Computed values

interstitial O near the interface of amorphous SiO2 on amorphous InGaZnO4, 0.4 Å into the amorphous InGaZnO4 from interface 2, bonded to 1 O + 1 Si at charge +1, bonded to 1 Si + 1 Zn at charge -2 | HSE (remark: one site in one model; this method missed its lab check) | isotropic hyperfine coupling constant A$_{iso}$ of the 17O nucleus with the most spin density, charge state +1 -52.7 MHz